Computed values

DFT-r2SCAN run on intermetallic Zr2NbIn, slab cut parallel to the (110) plane, approximately 12 Å thick finished: E_vac − EF = 4.27 eV
vdW-DF2 run on Sr2NF in Fd-3m, (001) surface, 5.3-Å-thick slab finished: EA = 2.55 eV
DFT-PBEsol run on intermetallic CaRh3Ga2 in P6/mmm, substitutional Zn on the Ga site (Zn(Ga)), site fraction 1/12 finished: substitution energy E_sub = 0.95 eV
rVV10 run on intermetallic Pd9CuIn2 in P4/mmm finished: electronic DOS in a window of about ±0.4 eV centered on the Fermi energy = 0.845 states/eV per atom
DFT-HSE06 run on intermetallic Fe4PtNi, slab cut parallel to the (110) plane, ~8 Å thick, indexed on the ordered crystal's axes, outermost Fe replaced by Co finished: E_vac − EF = 4.43 eV
DFT-PBEsol run on TiMo3C2N2 in P3m1, substitutional P on the C site (P(C)) (next to 3 Mo and 3 Ti), site fraction 1/8 finished: electronic DOS in a window of about ±0.4 eV centered on the Fermi energy = 0.441 states/eV per atom, spin polarization near EF = -2.81 %, total magnetic moment per cell = 0.834 Bohr magnetons, maximum atom-resolved spin moment = 0.114 Bohr magnetons
HSE12s run on SrSnS2 (strontium tin sulfide) in P2_1/m, (010) surface, 4.1-Å-thick slab finished: EA = 2.32 eV
r2SCAN+SOC run on intermetallic Pt4Pd4Bi in I4/mmm, (100) surface, 8.5-Å-thick slab (remark: doubtful: the average over energy may be far from the value at the Fermi level itself, and can even change the other way) finished: electronic DOS in a window of about ±0.2 eV centered on the Fermi energy = 0.943 states/eV per atom
DFT (LDA) run on AsSe2, neutral vacant As site (Va(As)) in a sheet, supercell of 30 atoms, under selenium-rich conditions (remark: doubtful: it includes the strain energy of another functional's geometry) finished: energy of formation = 2.24 eV
SevenNet-0 (machine-learned potential) run on Pt9AgCu2 in P4/mmm, In substituting for Ag, 1 in 4 finished: substitution energy E_sub = -1.83 eV
PET-OMat-S (machine-learned potential) run on Ti5Ni4P4 in P-1, neutral Ti vacancy (11-fold site), 26-atom cell, from the pure elements finished: energy of formation = 3.21 eV
DFT-PBEsol run on Ag2S3 (silver sulfide) in Fdd2 finished: calculated max. energy gap near EF = 0.816 eV, calculated electronic gap between occupied and empty levels = 0.816 eV
r2SCAN+rVV10 run on β-GaS in P6_3/mmc, substitutional Fe on the Ga site (Fe(Ga)), site fraction 1/16 finished: total magnetic moment per cell = 5 Bohr magnetons, maximum atom-resolved spin moment = 3.614 Bohr magnetons
DFT-r2SCAN run on HfTa5N6 (hafnium tantalum nitride) in P-3m1, substitutional Zr on the Hf site (Zr(Hf)), site fraction 1/4 finished: cell length a = 2.930 Å, cell length c = 17.67 Å, average distance from the impurity site to the 6 nearest atoms = 2.316 Å, relative change in volume per atom = 0.173 %
SevenNet-0 (machine-learned potential) run on intermetallic Pd4Ni in I4/mmm finished: Hill shear modulus = 50.96 GPa, VRH Young's modulus = 138.9 GPa, C11 = 264.4 GPa, C12 = 83.76 GPa, C13 = 157.3 GPa, C33 = 193.3 GPa
DFT-r2SCAN run on Y2Zr2N3 (yttrium zirconium nitride) in P-1, neutral antisite Zr on the Y sublattice (Zr(Y)), periodic cell with 35 atoms finished: average outward relaxation of the first-neighbor shell around the defect = -0.066 Å, maximum displacement of a host atom from its unrelaxed position = 0.082 Å
TASK run on Li2TaO3 (lithium tantalum oxide) in C2/m finished: hole effective mass mh* harmonically averaged over directions = 1.752 mₑ
DFT-r2SCAN run on Ti4MoWP4 (titanium molybdenum tungsten phosphide) in P4/m finished: V/N = 14.1 Å3/atom
TM run on intermetallic LaTa2Ru3 in P4/mmm, (110) surface, 6.6-Å-thick slab finished: electronic DOS in a window of about ±0.2 eV centered on the Fermi energy = 1.166 states/eV per atom
DFT-PBEsol run on ZrNb5N6 (zirconium niobium nitride) in P-6m2, neutral vacant N site (Va(N)) (site 3 of 3), 48-atom supercell, referenced to the pure elements finished: energy of formation = 3.20 eV
r2SCAN+D3(BJ) run on HfTiS2Se2 in P2/m, In substituting for Ti, 1 in 4 finished: cell length a = 5.930 Å, cell length b = 3.635 Å, cell length c = 6.241 Å, average distance from the impurity site to the 6 nearest atoms = 2.664 Å, relative change in volume per atom = 1.578 %
PET-OMat-S (machine-learned potential) run on In2AlN3 (indium aluminum nitride) in P6_3mc, neutral vacant Al site (Va(Al)), 48-atom supercell, referenced to the pure elements finished: energy of formation = 7.37 eV
DD-r2SCANH run on ordered Ge0.2Si0.8C in C2 finished: calculated max. energy gap near EF = 1.527 eV, calculated electronic gap between occupied and empty levels = 1.527 eV
DFT-PBEsol run on GeO2 in Ama2, In substituting for Ge, 1 in 12 finished: calculated max. energy gap near EF = 3.257 eV, calculated electronic gap between occupied and empty levels = 0.000 eV [experimental value: undoped GeO2 (rutile, P42/mnm): optical gap = 5.35 eV (direct-allowed transition)]
DFT (LDA) run on Rh3Ni4, (001) film, about 12 Å thick ({100} on the underlying cubic axes) finished: magnetic moment per atom = 0.33 μB per atom
DD-RSH-CAM run on RbLaTl2I6 (rubidium lanthanum thallium iodide) in R3, substitutional Cd on the Tl site (Cd(Tl)) (site 1 of 2), site fraction 1/6 finished: calculated max. energy gap near EF = 1.767 eV, calculated electronic gap between occupied and empty levels = 1.570 eV, total magnetic moment per cell = 1 Bohr magnetons, maximum atom-resolved spin moment = 0.481 Bohr magnetons
HSE12 run on CdSiSbAs in I212121 (remark: doubtful: it includes the strain energy of another functional's geometry) finished: alloy formation enthalpy from the I-42d parent compounds CdSiAs2 and CdSiSb2 = 27.76 meV/atom
GW (G0W0@HSE06) run on GaAl5As6 (gallium aluminum arsenide) in C222 finished: calculated max. energy gap near EF = 1.917 eV, calculated electronic gap between occupied and empty levels = 1.917 eV
DFT-r2SCAN run on In2Al2N3P in P3m1, (11-20) surface, 8.5-Å-thick slab finished: EA = 4.11 eV
DFT-r2SCAN run on intermetallic SrMgPd4Sn2 in R-3m, (11-20) surface, 11.3-Å-thick slab (remark: doubtful) finished: electronic DOS in a window of about ±0.2 eV centered on the Fermi energy = 0.447 states/eV per atom
DFT-r2SCAN run on YCuSi (yttrium copper silicide) in P-6m2, (11-20) surface, 4.1-Å-thick slab finished: E_vac − EF = 3.63 eV
SevenNet-l3i5 (machine-learned potential) run on Mg6SiO8 in Fm-3m, neutral vacant O site (Va(O)) (6-fold site), 60-atom supercell, referenced to the pure elements finished: energy of formation = 7.43 eV